Computed values

* Y5Sn3 (space group P63/mcm), (0001) surface: r2SCAN (remark: on (0001), next to Y) E$_{ads}$(dissociated CH$_4$, adjacent fragments, r2SCAN) -1.51 eV
* (2 0 1)-oriented tetragonal intermetallic Ti$_2$Pd$_2$In surface (space group P4/mbm): r2SCAN (remark: on (201), nearest to Pd and Ti) E$_{ads}$(dissociated CH$_4$, adjacent fragments, r2SCAN) -0.26 eV
* beta-ZrSi (space group Cmcm), (111) surface: r2SCAN (remark: on (111), nearest to Si and Zr) E$_{ads}$(dissociated CH$_4$, adjacent fragments, r2SCAN) 0.45 eV
* (0001)-oriented hexagonal intermetallic Y$_3$Th$_2$Sn$_3$ surface (space group P6$_3$/mcm): r2SCAN (remark: on (0001), C next to Th, H to Th and Y) E$_{ads}$(dissociated CH$_4$, adjacent fragments, r2SCAN) -0.85 eV
* (3 1 1)-oriented cubic intermetallic YScRu$_2$ surface (space group Fm$\bar{3}$m): r2SCAN (remark: on (311), C next to Ru and Y, H to Ru, Sc and Y) E$_{ads}$(dissociated CH$_4$, adjacent fragments, r2SCAN) -0.99 eV
* (0 0 1)-oriented triclinic NaW$_5$ReAsTe$_7$ surface (space group P1): r2SCAN (remark: on the Na side of (001), C next to Re, H to As and Re) E$_{ads}$(dissociated CH$_4$, adjacent fragments, r2SCAN) 0.70 eV
* tetragonal LaCoSi (lanthanum cobalt silicide) (space group P4/nmm), (0 0 1) face: r2SCAN (remark: on (001), nearest to La and Si) E$_{ads}$(dissociated CH$_4$, adjacent fragments, r2SCAN) 0.46 eV
* (0 1 0)-oriented monoclinic ScMgHf$_{14}$C$_8$N$_8$ surface (space group Pm): r2SCAN (remark: on the ScMgHf2CN3 side of (010), C next to Hf, H to C) E$_{ads}$(dissociated CH$_4$, adjacent fragments, r2SCAN) -0.16 eV